- Sc$_6$SiSe$_5$ (#12): r2SCAN meta-GGA reflectance at a wavelength of 450 nm 28 %, reflectance at a wavelength of 550 nm 27 %, reflectance at a wavelength of 633 nm 21 %, reflectance at a wavelength of 650 nm 21 %